Simulation summary

Within r²SCAN, a Zn atom (bonded to 4 O; to 5 O without the defect; 2.27 Å from the defect) at an O vacancy (charge 0; the missing O was bonded to 2 In, 1 Ga and 1 Zn; nearest metals Ga at 1.6 Å, In at 1.8 Å, Zn at 2.3 Å, In at 2.7 Å and In at 3.5 Å) in amorphous In-Ga-Zn oxide (In:Ga:Zn = 5:1:6) (remark: such values missed their lab check; a learned potential made the glass) is found to have a zinc-67 quadrupolar coupling C_Q of 42.1 MHz and a quadrupole asymmetry parameter η of 0.73.